Computed values

IGZO in R3m, rhodium on the gallium site, 1 in 4 / PBEsol+U / net magnetic moment of the simulation cell (spin only): 2 μB / maximum local spin moment: 1.359 μB
vanadium pentoxide in Fdd2, neutral oxygen-site vacancy (site 3 of 3), 28-atom cell / MS2 / net magnetic moment of the simulation cell (spin only): 2 μB / maximum local spin moment: 1.111 μB
Bi$_{2}$NiF$_{8}$, lead on the bismuth site in a sheet, 1 in 6 / SCAN+rVV10 (remark: not the ground state) / net magnetic moment of the simulation cell (spin only): 7 μB / maximum local spin moment: 1.820 μB
FeCsS$_{2}$O$_{8}$ in P-3, neutral oxygen-site vacancy (2-fold site), 36-atom cell / PBEsol (remark: not the ground state) / net magnetic moment of the simulation cell (spin only): 15 μB / maximum local spin moment: 3.888 μB
OII-hafnium oxide, gadolinium on the hafnium site, 12.5% Gd / PBEsol (remark: doubtful) / net magnetic moment of the simulation cell (spin only): 6.387 μB / maximum local spin moment: 6.794 μB
calcium orthostannate in Pbam, manganese on the calcium site, 1 in 8 / mTASK / net magnetic moment of the simulation cell (spin only): 5 μB / maximum local spin moment: 4.687 μB
RbSn2Cl5 in I4/mcm, Ga substituting for Sn, 25% Ga / LDA+SOC / net magnetic moment of the simulation cell (spin only): 0.999 μB / maximum local spin moment: 0.358 μB / maximum absolute local orbital moment: 0.001 μB
Hg2NBr in P63/mmc, Te substituting for Br (6-fold site), 1 in 8 / r2SCAN / net magnetic moment of the simulation cell (spin only): 1 μB / maximum local spin moment: 0.601 μB
SnRhZrLi in F-43m, nickel on the rhodium site, 1 in 8 / r2SCAN+rVV10 / net magnetic moment of the simulation cell (spin only): 1 μB / maximum local spin moment: 0.153 μB
zinc titanium nitride in I-42d, neutral fluorine in an interstitial position, 40-atom cell / r2SCAN+rVV10 (remark: doubtful: the moment doesn't fit the electron count, so bands are partly filled on this k-mesh) / net magnetic moment of the simulation cell (spin only): 0.742 μB / maximum local spin moment: 0.077 μB
SnHfSe$_{2}$Te$_{2}$ in P-3m1, vanadium on the hafnium site, 1 in 4 / HSE06+D3(BJ) (remark: doubtful) / net magnetic moment of the simulation cell (spin only): 1.422 μB
ScNi2AsO6 in R3, neutral Ni vacancy (site 1 of 2), 40-atom cell / r2SCAN / net magnetic moment of the simulation cell (spin only): 4 μB / maximum local spin moment: 1.647 μB
Rb$_{2}$Sb$_{2}$SSe$_{3}$ in P1, bromine on the selenium site (site 2 of 3), 1 in 12 / r2SCAN+D3(BJ) / net magnetic moment of the simulation cell (spin only): 1 μB / maximum local spin moment: 0.300 μB
ZnNa$_{2}$O$_{2}$ in P2$_{1}$/c, neutral sodium-site vacancy (site 1 of 2), 40-atom cell / r2SCAN+rVV10 / net magnetic moment of the simulation cell (spin only): 0.926 μB / maximum local spin moment: 0.162 μB
NbCa$_{2}$N$_{3}$ in Cmc2$_{1}$, carbon on the nitrogen site (5-fold site), 8.33% C / PBEsol / net magnetic moment of the simulation cell (spin only): 1 μB / maximum local spin moment: 0.421 μB
U$_{2}$SiGeO$_{7}$N in P1, far pair / PBEsol / net magnetic moment of the simulation cell (spin only): 6 μB / maximum local spin moment: 1.286 μB / pairwise interaction energy ΔE$_{int}$ (positive = repulsive): 0.343 eV